compound; case; method; remark; adsorption energy before reaction (negative if bound) [eV]; reaction energy (from the separated reactants to the separated products) [eV]; reaction energy (from the separated reactants to the adsorbed products, before desorption) [eV]; desorption energy of the gaseous product [eV]
α-cristobalite SiO2(101) surface with 4.9 single silanol groups/nm²; reaction O-H* + BF3 → O-BF2* + HF (first ligand exchange), 1.63 nm² surface cell; HSE06-D3(BJ)//r2SCAN+rVV10 with a ωB97M-V cluster correction; not checked against measurements; -0.67; -0.04; -0.59; 0.54